1. LiFeF6 (#148): PBE+U largest atomic moment 2.40 μB, magnetisation 0.00 T, lead of parallel spins over the best other order -1 meV per magnetic atom
2. ThFeCoAs2 (#129): r²SCAN largest atomic moment 2.19 μB, magnetisation 0.00 T, size of the spin polarisation at Fermi level 0.0 %, lead of parallel spins over the best other order -28.8 meV per magnetic atom